Simulation summary

## bare W(110) versus β-Si3N4(0001) with 6.0 OH and 6.0 NH per nm², initial uptake of tetrakis(dimethylamido)hafnium after the inhibitor acetic acid (100 Pa; a layer with a one-molecule gap in each cell wherever it stays), precursor at 10 Pa
transition-state theory on optB88-vdW//r²SCAN+rVV10 (no better than guessing on published processes) results
remark: r2SCAN+rVV10 missed its lab check on sticking probabilities; first steps on ideal surfaces, not a film's selectivity; the slab has a lower form; this approach missed its lab check on selectivity; uptake on W(110) is rough
log10 of the uptake rate on W(110) over that on hydroxylated Si3N4 (150 °C): -28.1
log10 of the uptake rate on W(110) over that on hydroxylated Si3N4 (250 °C): -24.8
log10 of the uptake rate on W(110) over that on hydroxylated Si3N4 (350 °C): -22.5